DFT results

According to DFT-r2SCAN, tetragonal BaAg<sub>2</sub>Sn<sub>2</sub> (I4/mmm) has a formation energy of -0.43 eV per atom.

According to r²SCAN, for the best-conducting or the mean polarisation, orthorhombic La<sub>3</sub>ZnSi<sub>3</sub> (Cmcm) (remark: above a zero of ε1 at 0.28 eV that is too damped to count) has an energy of the lowest plasmon for the best-conducting or the mean polarisation of 13.25 eV.

At the derived from AMSET without the carriers' screening of phonons (r²SCAN's bands fitted to HSE06's, with spin-orbit coupling), and from the phonons' Boltzmann equation (r²SCAN+rVV10) level, orthorhombic Mg<sub>2</sub>CdSeS<sub>2</sub> (Cmc2<sub>1</sub>) shows a peak figure of merit with holes at 900 K for the lattice scaled from 300 K of 0.138.

According to r²SCANh, orthorhombic SrNb<sub>6</sub>O<sub>16</sub> (Amm2) has a net magnetic moment of 0.00 μB per atom.

According to DFT-r2SCAN, monoclinic LiPd<sub>4</sub>Bi (C2/m) has a bulk modulus of 124 GPa.

At the DFT-r2SCAN level, the (101) surface of tetragonal IrCu<sub>2</sub>Ga<sub>7</sub> (P4/mnc) shows a work function of 4.52 eV.

According to r²SCAN+rVV10, YSb3S6 (P21/m) has a formation energy of -0.84 eV per atom.

According to r²SCAN+rVV10, tetragonal Sr<sub>4</sub>Bi<sub>2</sub>O (I4mm) has a shear modulus of 27 GPa and a Young's modulus of 65 GPa.

At the DFT-r2SCAN level, rhombohedral Li<sub>3</sub>YS<sub>3</sub> (R-3) shows a density of 2.53 g/cm³, an energy above competing phases of 20 meV/atom and a cohesive energy of 4.37 eV/atom.

According to DFT-HSE06, monoclinic Y<sub>2</sub>Ti<sub>2</sub>O<sub>7</sub> (P2<sub>1</sub>/c) has a calculated least direct gap of 5.66 eV.

According to perturbation theory (r²SCAN), trigonal MgHgSeS (P3m1) has an electronic permittivity, as AMSET was given it of 6.2.

According to DFT-r2SCAN, the (130) surface of orthorhombic V<sub>3</sub>CAs (Cmcm) has a work function of 4.29 eV.

According to DFT-r2SCAN, monoclinic Mg<sub>4</sub>Ag<sub>2</sub>In<sub>5</sub> (P2/m) has a calculated band gap of 0.00 eV.

At the DFT-r2SCAN level, orthorhombic HfZrIr<sub>2</sub> (Amm2) shows a net magnetic moment of 0.00 μB per atom.

According to DFT-r2SCAN, pyrite-type MgTe<sub>2</sub> (Pa-3) has a net magnetic moment of 0.00 μB per atom.

At the DFT-PBEsol level, cubic InTa<sub>3</sub>N<sub>4</sub> (Pm-3m) (wavelength: 633, thickness: 10) shows a least plasma energy over polarisations of 7.77 eV, a ratio of the second-greatest to the greatest of the three principal plasma energies of 1, a reflectance at 633 nm of 90 %, a plasmonic quality −ε1/ε2 at 633 nm of 4.05, a lightness L* of 94 and a redness a* of -3.